Simulation summary

TlPbLaBr6 (P-31c)
functional: r2SCAN+rVV10 shifted to the HSE06 gap
RI at 589 nm (polarization ⊥ c): 2.04
nc(589 nm): 1.99

C8H8Br2CdN2S2 (P-1)
functional: r2SCAN+rVV10 shifted to the HSE06 gap
refractive index at 589 nm nearly normal to the bc plane: 1.73
589 nm refractive index along an indicatrix axis inclined at 10° to b: 1.99
n at 589 nm along the indicatrix axis 32° from the crystallographic c axis: 2.08